DFT results

rhombohedral barium titanate, tungsten-for-barium substitution (WBa), in the growth that favours it most, with chemical potentials relative to the elements of 0 eV for W and -3.45 eV for Ba by r2SCAN with HSE06 band edges (remark: not checked against measurements) -> defect formation energy of the +4 charge state for E_F at the valence band edge -8.34 eV, defect formation energy of the +3 charge state for E_F at the valence band edge -5.55 eV, defect formation energy of the +2 charge state for E_F at the valence band edge -2.49 eV, formation energy (E_F = E_g/2) -0.42 eV
tetragonal lead titanate [P4mm, no. 99], bromine-for-oxygen substitution (BrO), on the 1b site with 1 Ti neighbours at a mean 1.76 Å, in the growth that favours it most, with chemical potentials relative to the elements of -1.69 eV for Br and -2.69 eV for O by r2SCAN with HSE06 band edges + a polaron self-interaction correction (remark: not checked against measurements) -> defect formation energy of the 0 charge state for E_F at the valence band edge 3.24 eV
ordered GeSe0.75S0.25 [P-1, no. 2], magnesium interstitial (Mg_i), an ordered alloy, with the pure elements as reservoirs by HSE06 (remark: a lower state may be missing; the guest may have taken a host atom's site; not checked against measurements) -> defect formation energy of the 0 charge state for E_F at the valence band edge 0.18 eV
InAl3P4 [P-43m], interstitial Cl, an ordered alloy, in the growth that favours it most, with chemical potentials relative to the elements of -1.88 eV for Cl by r2SCAN with HSE06 band edges (remark: a lower state may be missing; not checked against measurements) -> defect formation energy of the +2 charge state for E_F at the valence band edge 2.93 eV, defect formation energy of the +1 charge state for E_F at the valence band edge 2.46 eV, defect formation energy of the -1 charge state for E_F at the valence band edge 5.27 eV, formation energy (E_F = E_g/2) 3.66 eV